Simulation summary

Task: estimate the r2SCAN result for Ag2ScF5 (silver scandium fluoride) (space group Immm, No. 71) (at 3 GPa).
Answer: static dielectric constant 9

Q: What does r²SCAN+D3(BJ) give for trigonal lithium hexafluorozirconate?
A: The static dielectric constant is 9.

Task: estimate the PBEsol result for silica (space group C2, No. 5) (+0.75% uniaxial strain along [100]).
Answer: static dielectric constant 3
Experiment gives unstrained SiO2 (amorphous, quartz glass) a static permittivity of 3.8.

Q: What does PBEsol give for CaTiN2 (calcium titanium nitride) (space group P4/nmm, No. 129) (remark: doubtful: two programs disagree under PBEsol)?
A: The static dielectric constant is 37.

Q: What does PBEsol give for Cs4AuCuAs2 (space group C2/m) (-1.5% uniaxial strain along [100]) (remark: doubtful)?
A: The static dielectric constant is 14.

Q: What does r2SCAN give for LaScAg2F8 (lanthanum scandium silver fluoride) (space group I4/mmm, No. 139)?
A: The static dielectric constant is 11.

Q: What does PBEsol give for K2InCl5 (potassium indium chloride) (space group C2, No. 5)?
A: The static dielectric constant is 5.

Q: What does r2SCAN give for Li2BaSiS4 (space group I-42m) (on the lattice of Li2RaSiS4)?
A: The static dielectric constant is 9.